## monoclinic HfO$_2$, H in an interstitial position complexed with H in an interstitial position, charge +1, spin 1/2, about C1 symmetry, nucleus: Hf with 7 O at 2.05 to 2.24 Å, 3.33 Å from the atom with the most spin
DD-PBE0 on HSE06 geometries results
remark: hardly checked against measurements for such a metal; this charge is never the stable one; the orbital term is left out, and may be large; the isotropic part lacks core polarization
Hf-177 isotropic HFCC: 16.8 MHz
¹⁷⁷Hf dipolar HFC A$_{dip}$ (A∥ = A$_{iso}$ + 2A_dip): -0.88 MHz